Simulation summary

r²SCAN+rVV10 run on I-covered (3.8 per nm²) rearranged C54-TiSi2(001), starting from the bare surface, 1.57 nm² slab cell (remark: a rebuilt layer, which a real surface needn't reach; from a provisional projection; r2SCAN+rVV10's magnetism here may be an artefact) finished: bond-averaged I-Ti ICOHP for added I atoms with Ti coordination number 1 = -3.45 eV, average covalent bond order ICOBI between I and Ti for newly added I bonded to 1 Ti = 0.83